Within r2SCAN meta-GGA, the triclinic La3YO3(O2)3(2 0 -1) surface [P-1, #2] is found to have a semilocal ionisation energy of 5.70 eV and a semilocal electron affinity of 2.01 eV.